## CoNi (space group Pm-3m)
PET-OMat-S (machine-learned potential) results
remark: without LO-TO splitting
top optical phonon: 230 cm⁻¹

## Ge2Sn2S3Te (space group Amm2)
rVV10 results
remark: without LO-TO splitting
top optical phonon: 278 cm⁻¹

## Ba2IrO4 (space group I4/mmm), +1% isotropic strain within the (110) plane
PBEsol results
remark: without LO-TO splitting
top optical phonon: 589 cm⁻¹

## CuCo5 (space group P-62m)
PET-OMat-S (machine-learned potential) results
remark: without LO-TO splitting
top optical phonon: 275 cm⁻¹

## NbCoSi (space group F-43m)
LDA results
remark: without LO-TO splitting
top optical phonon: 343 cm⁻¹

## Mg3ZnSeTe3 (space group Cm), -1.5% biaxial strain in the (100) plane
HSE06 results
remark: without LO-TO splitting
top optical phonon: 294 cm⁻¹

## Li2GaAlSe2S2 (space group C2)
r2SCAN results
remark: without LO-TO splitting
top optical phonon: 443 cm⁻¹

## YScN2 (space group Cmmm)
PET-OMAD-S (machine-learned potential) results
remark: without LO-TO splitting
top optical phonon: 561 cm⁻¹